amorphous phase of In-Ga-Zn-O with 5:1:3 cation stoichiometry, Ga atom (neighbours O at 1.81, 1.87, 1.87, 2.01 and 2.20 Å; nearest metal Zn at 2.82 Å), defect-free, quenched sample 6; r2SCAN ΔSCF (remark: not checked against measurements; a learned potential made the glass); core-level Ga 2p binding-energy shift (relative to its element's mean in the defect-free film): -0.11 eV
amorphous oxide of Ga and Zn in the atomic ratio 2:1, Ga atom (with a share of the trapped electrons; neighbours O at 1.87, 1.89 and 1.92 Å; nearest metal Zn at 2.31 Å; 4.15 Å from the defect) at interstitial H (charge -1; as a hydroxyl; nearest metals Zn at 2.2 Å, Zn at 2.5 Å, Ga at 2.5 Å, Ga at 2.7 Å and Ga at 2.7 Å); LAK ΔSCF on r2SCAN geometries (remark: not checked against measurements; a learned potential made the glass; the structure isn't a minimum in HSE06; metals trap two of the electrons; includes a lasting rearrangement of the glass; without the cell's charged background, about 0.2 eV higher per unit of positive charge); core-level Ga 2p binding-energy shift (relative to its element's mean in the defect-free film): -1.07 eV
amorphous oxide of Ga and Zn in the atomic ratio 5:1, Ga atom (neighbours O at 1.94, 1.95, 2.06 and 2.12 Å; H at 1.53 Å; nearest metal Ga at 3.06 Å; 1.53 Å from the defect) at an O vacancy holding two H (charge 0; as two H on metals; the missing O was bonded to 3 Ga; nearest metals Ga at 1.9 Å, Ga at 2.1 Å, Ga at 2.6 Å, Ga at 3.0 Å and Ga at 3.4 Å); HSE06 ΔSCF on r2SCAN geometries (remark: not checked against measurements; a learned potential made the glass); core-level Ga 2p binding-energy shift (relative to its element's mean in the defect-free film): -0.54 eV
amorphous phase of In-Ga-Zn-O with 1:3:2 cation stoichiometry, Ga atom (with a share of the trapped electrons; neighbours O at 1.86, 1.90, 1.91 and 2.10 Å; nearest metal In at 2.74 Å; 1.76 Å from the defect) at an O vacancy (charge 0; the missing O was bonded to 1 In and 2 Ga; nearest metals Ga at 1.8 Å, In at 1.8 Å, Ga at 2.8 Å, Ga at 3.3 Å and Zn at 3.3 Å); r2SCAN ΔSCF (remark: not checked against measurements; a learned potential made the glass); core-level Ga 2p binding-energy shift (relative to its element's mean in the defect-free film): -0.62 eV
amorphous phase of In-Ga-Zn-O with 2:3:1 cation stoichiometry, Ga atom (neighbours O at 1.83, 1.86, 1.87 and 1.93 Å; nearest metal In at 2.90 Å), defect-free, quenched sample 3; r2SCAN ΔSCF (remark: not checked against measurements; a learned potential made the glass); core-level Ga 2p binding-energy shift (relative to its element's mean in the defect-free film): -0.18 eV
amorphous Ga₂O₃, Ga atom (with a share of the trapped electrons; neighbours O at 1.82, 1.92 and 1.95 Å; nearest metal Ga at 2.33 Å; 3.89 Å from the defect) at interstitial H (charge -1; as a hydroxyl; nearest metals Ga at 2.5 Å, Ga at 2.5 Å, Ga at 2.8 Å, Ga at 2.9 Å and Ga at 3.1 Å); r2SCAN ΔSCF (remark: not checked against measurements; a learned potential made the glass; metals trap two of the electrons; without the cell's charged background, about 0.2 eV higher per unit of positive charge); core-level Ga 2p binding-energy shift (relative to its element's mean in the defect-free film): -0.60 eV
amorphous oxide of In and Ga in the atomic ratio 1:2, Ga atom (neighbours O at 1.85, 1.87, 1.93 and 2.02 Å; H at 1.72 Å; nearest metal Ga at 2.89 Å; 1.72 Å from the defect) at interstitial H (charge -1; as H on metal; nearest metals Ga at 1.7 Å, In at 1.9 Å, Ga at 3.0 Å, Ga at 3.3 Å and In at 3.3 Å); HSE06 ΔSCF on r2SCAN geometries (remark: not checked against measurements; a learned potential made the glass; usually not the lowest form at this charge; without the cell's charged background, about 0.2 eV higher per unit of positive charge); core-level Ga 2p binding-energy shift (relative to its element's mean in the defect-free film): -0.05 eV
Al₂O₃ on the cation-terminated In₀.₅Ga₀.₅As(001) surface, Ga atom (bonded to 2 O at 1.85 to 1.88 Å and 2 As at 2.43 to 2.44 Å; 1.9 Å from the defect's centre; 1.0 Å into the In0.5Ga0.5As from the interface) at an O vacancy (charge 0; at the interface) in a stack; PBEsol ΔSCF on HSE06 geometries (remark: atoms' shifts narrowly missed their lab check; one small model of the interface; the alloy is an ordered stand-in; includes a wider rearrangement of the stack; its carriers may lie in a trap of the stack's own; atoms move off their sites); core-level Ga 2p binding-energy shift (relative to the same atom without the defect): -0.14 eV; initial-state part of the Ga 2p shift (relative to the same atom without the defect): -0.11 eV; final-state (screening) part of the Ga 2p shift (relative to the same atom without the defect): -0.03 eV
amorphous phase of In-Ga-Zn-O with 1:4:1 cation stoichiometry, Ga atom (with a share of the trapped electrons; neighbours O at 1.85, 1.87 and 1.97 Å; nearest metal Ga at 2.42 Å; 1.68 Å from the defect) at an O vacancy holding one H (charge -1; as H on metal; the missing O was bonded to 3 Ga; nearest metals Ga at 1.6 Å, Ga at 1.7 Å, Ga at 2.1 Å, Ga at 3.4 Å and Ga at 3.5 Å); HSE06 ΔSCF on r2SCAN geometries (remark: not checked against measurements; a learned potential made the glass; metals trap two of the electrons, and in HSE06 such forms are almost never as stable as charge +1; without the cell's charged background, about 0.2 eV higher per unit of positive charge); core-level Ga 2p binding-energy shift (relative to its element's mean in the defect-free film): -0.76 eV
GaP, Pd_Ga center, charge -3, atom: Ga with 4 P at 2.30 to 2.38 Å, 3.8 Å from the defect; HSE06 ΔSCF on r2SCAN geometries (remark: such values missed their lab check, which had only other elements; one k-point can split like atoms by about 0.3 eV); core-level Ga 2p binding-energy shift (relative to the perfect crystal): -1.08 eV
a-InGaZnO₄ at a low density of 4.75 g/cm³, Ga atom (neighbours O at 1.83, 1.83 and 1.85 Å; H at 1.62 Å; nearest metal Ga at 2.97 Å; 1.62 Å from the defect) at an O vacancy holding two H (charge 0; as two H on metals; the missing O was bonded to 1 In and 3 Zn; nearest metals Zn at 1.8 Å, In at 1.9 Å, Zn at 2.0 Å, Zn at 3.2 Å and Zn at 3.2 Å); LAK ΔSCF on r2SCAN geometries (remark: not checked against measurements; a learned potential made the glass; includes a lasting rearrangement of the glass); core-level Ga 2p binding-energy shift (relative to its element's mean in the defect-free film): 0.06 eV
amorphous oxide of In and Ga in the atomic ratio 2:1, Ga atom (neighbours O at 1.85, 1.87, 2.03 and 2.08 Å; H at 1.80 Å; nearest metal In at 3.20 Å; 1.8 Å from the defect) at an O vacancy holding one H (charge -1; as H on metal; the missing O was bonded to 2 In and 1 Ga; nearest metals Ga at 1.9 Å, In at 2.2 Å, In at 2.3 Å, In at 3.0 Å and In at 3.6 Å); HSE06 ΔSCF on r2SCAN geometries (remark: not checked against measurements; a learned potential made the glass; it may ionize in a larger cell; metals trap two of the electrons, and in HSE06 such forms are almost never as stable as charge +1; includes a lasting rearrangement of the glass; without the cell's charged background, about 0.2 eV higher per unit of positive charge); core-level Ga 2p binding-energy shift (relative to its element's mean in the defect-free film): 0.51 eV
zinc-blende GaAs [F-43m], Bi on Ga's site, charge 0, atom: Ga with 4 As at 2.42 to 2.46 Å, 4.1 Å from the defect; r2SCAN ΔSCF (remark: such values missed their lab check, which had only other elements; one k-point can split like atoms by about 0.3 eV); core-level Ga 2p binding-energy shift (relative to the perfect crystal): -0.01 eV; initial-state part of the Ga 2p shift (relative to the perfect crystal): 0.02 eV; final-state (screening) part of the Ga 2p shift (relative to the perfect crystal): -0.03 eV